First-principles data

DFT (PBEsol) predicts that Cu_{Sc} in B1 scandium monosulfide (1 in every 16 substituted) has a N(E) within ~0.4 eV of E_F of 0.483 states/eV per atom.
DFT (PBEsol) gives PdPt₅Ge₂Si in Amm2 an average volume per atom of 14.8 A^3/atom.